[PET-OMat-S (machine-learned potential)] LiLuS2 (R-3m), -4.5% biaxial strain in the (0001) plane: atomic volume = 18.2 Å^3/atom
[PBEsol] Ag₄InGaAl₂S₈ (No. 38) (remark: doubtful): hole effective mass (harmonic mean over directions) = 0.424 mₑ
[PBEsol] CoPtPdNi₅ (No. 123), uniaxial strain ∥ [110]: +1%, transverse dimensions constant: total magnetic moment per atom = 0.71 Bohr magnetons per atom
[r²SCAN] Fe₃Al₅ (No. 65): density of states within about 0.4 eV of the Fermi energy = 0.500 states/eV per atom, spin polarization around the Fermi energy = -34.39 %, largest local spin magnetic moment μ_spin = 1.771 μB